## Sb2S2Se (space group No. 160)
HSE06+D3(BJ) results
atomic volume: 23.7 Å³ per atom

## ZnSiO3 (space group Amm2)
SevenNet-0 (machine-learned potential) results
K_0: 98 GPa
lab value: ZnSiO3 (high-pressure P21/c clinopyroxene): bulk modulus 68 GPa (K0 of high-pressure phase)

## Nb7Ni (space group No. 166)
r2SCAN results
mass density: 8.599 g cm⁻³
⟨d_NN⟩: 2.751 angstrom
lattice constant a: 9.245 angstrom
length of lattice vector c: 11.10 angstrom
mean Ni-site bond distance (CN = 14): 2.989 angstrom

## Zr2WRu3Si3 (space group Amm2)
TPSS results
remark: doubtful: it includes the strain energy of another functional's geometry
E_f: -0.73 eV/atom

## La2AgAuSn4 (space group No. 38), in the unit cell of La2AgAuGa4
r2SCAN results
mean density of states in a window of roughly ±0.2 eV centred on E_F: 0.410 states/eV per atom

## Zr4MnPdP2 (space group Pm)
PET-OMat-S (machine-learned potential) results
E_f: -0.87 eV/atom

## TiMo2CrN4 (space group No. 156)
MACE-MPA-0 (machine-learned potential) results
lowest optical-branch frequency at the BZ center (negative for an imaginary mode): 100.0 cm⁻¹

## Co3Ni (space group No. 194), uniaxial strain ε = -0.8% along [1-100]
MEAM (force field) results
total energy per atom referenced to zero strain: 0.607 meV per atom
σ (uniaxial, tension positive): -2.214 GPa

## inverse spinel Mg2TiO4 (space group Imma)
LDA results
calculated E_g (direct): 2.658 eV

## Ca3BiClBr2 (space group P4/mmm)
HSE06 results
calculated energy gap: 2.50 eV

## silica (space group No. 182)
r2SCAN results
effective mass of electrons: 0.57 m0
lab value: SiO2 (amorphous): electron mass 0.5 m_e (film, tunnelling effective mass, thermally grown thin oxide, Fowler-Nordheim tunnelling)

## K3Rb2AuO2Te (space group No. 115)
PBEsol results
effective mass of electrons: 0.93 m0